1. ferroelectric o-phase (Pca21) Hf0.5Zr0.5O2 (001) layer between two grounded O-terminated IrO2 (100) contacts, 8 cation planes thick, ordered alloy, rutile IrO2 strained to fit the film, abrupt single-domain model, polarization counted from cubic fluorite, with 1/2 O added and 1/2 H added for each outermost cation at its top interface, polarized away from the top interface: LDA on r2SCAN+rVV10 geometries (remark: the same calculation in HSE06 missed its lab check) electron barrier (interface that the polarization points away from) 3.26 eV, electron barrier (interface that the polarization points toward) 1.23 eV, hole barrier (interface that the polarization points away from) 0.73 eV, hole barrier (interface that the polarization points toward) 2.77 eV